{"formula": "gas-phase reaction MoCp(CO)2(NO) → Mo(CO)2(NO) + Cp", "xc": "PBE0-D3(BJ)", "r_min(Mo–C), leaving ligand, reactant [Å]": 2.339, "longest Mo-C contact to the leaving ligand before dissociation, in the reactant [Å]": 2.385, "Wiberg-Mayer bond order to the leaving group (total)": 1.08, "q_Bader(leaving ligand) in the reactant [e]": -0.37, "electronic bond dissociation energy without fragment relaxation [kJ/mol]": 554}
{"formula": "LaLuO3 crystallized in a perovskite lattice", "case": "(001) layer biaxially strained by +2%, P21/m space group", "xc": "r2SCAN+rVV10", "remark": "not checked against measurements", "strain energy with respect to the stress-free structure [meV per formula unit]": 46.3, "average in-plane normal stress (positive in tension) [GPa]": 5.2}
{"formula": "vapor-phase elimination of atomic H from LaH2(NH2) to give LaH(NH2)", "xc": "ωB97M-V//ωB97X-D3(BJ)", "remark": "not checked against measurements", "BDE(0 K) [eV]": 3.05}
{"formula": "Ru(0001) (clean surface)", "case": "(cyclopentadienyl)tris(dimethylamido)hafnium adsorbed on a full inhibitor layer of HCOOH (bound by HCOOH → CHO2* + ½ H2; 7.6 per nm²), slab cell with a surface area of 1.57 nm²", "xc": "transition-state theory on rev-vdW-DF2//r2SCAN+rVV10", "remark": "not checked against measurements; with estimated vibrations", "Arrhenius parameter Ea of molecular desorption at 250 °C [eV]": 0.80, "log10 of the rate coefficient for molecular desorption in s⁻¹ at 150 °C": 9.6, "log10 of the rate coefficient for molecular desorption in s⁻¹ at 250 °C": 11.4, "log10 of the rate coefficient for molecular desorption in s⁻¹ at 350 °C": 12.6}